DFT results

With PET-OMat-S (machine-learned potential), we obtain for Hf3ZrMo2Ge4 (Amm2) a ΔHf of -0.62 eV atom⁻¹. With HSE06, we obtain for a (001)-oriented surface of InAs (P4_2/mnm, #136) (4.3 Å film) an EA of 3.48 eV. Measurements on InAs (cubic, F-43m) find an electron affinity of 4.9 eV. Calculations on a neutral Pd vacancy in La2PdAgGe2 (P-6m2) (24-atom cell) with optB88-vdW yield an electronic DOS in a window of about ±0.4 eV centered on the Fermi energy of 0.626 states/eV per atom. Calculations on a neutral Mo-on-Rh antisite in WMoRuRh (Pmmm, #47) (32-atom cell) with PBEsol yield an electronic DOS in a window of about ±0.4 eV centered on the Fermi energy of 0.822 states/eV per atom. Calculations on a (100)-oriented surface of LaScIn (P4/nmm, #129) (9.4 Å film) with HSE06 yield a calculated band gap of 0.00 eV. With HSE06, we obtain for substitutional Ge on the Al site (next to 4 Rh and 4 Ru) in RuRhCoAl3 (P4mm, #99) (1 in 12) an electronic DOS in a window of about ±0.4 eV centered on the Fermi energy of 0.167 states/eV per atom. With optB88-vdW, we obtain for Mg4RuRhIrAu (P2/m, #10) an electronic DOS in a window of about ±0.4 eV centered on the Fermi energy of 0.720 states/eV per atom. With r2SCAN, we obtain for a (11-20)-oriented surface of Sc2N (R-3m, #166) (4.8 Å film) an electron work function of 3.09 eV. Calculations on a neutral Ti-on-Co antisite (next to 5 Co, 1 Ni and 7 Ti) in Ti5Co6Ni (C2/m, #12) (24-atom cell) with r2SCAN+rVV10 yield an electronic DOS in a window of about ±0.4 eV centered on the Fermi energy of 0.657 states/eV per atom, a degree of spin polarisation around EF of 27.88 %, a total magnetization of the cell of 7.766 Bohr magnetons and a largest local magnetic moment (spin contribution) of 1.191 Bohr magnetons. With HSE06, we obtain for La2GaTe (Cmcm, #63) an electronic DOS in a window of about ±0.2 eV centered on the Fermi energy of 0.525 states/eV per atom. Calculations on the (001) surface of MnIr2Ni6 (P-1) (21.6 Å film) with PBEsol (remark: not the ground state) yield an electronic DOS in a window of about ±0.2 eV centered on the Fermi energy of 1.634 states/eV per atom, a degree of spin polarisation around EF of 3.05 % and a largest local magnetic moment (spin contribution) of 2.598 Bohr magnetons. Calculations on a (001)-oriented surface of Nb5In2 (C2/m, #12) (14.7 Å film) with WC (remark: doubtful: it includes the strain energy of another functional's geometry) yield a surface formation energy of 2.19 J m-2.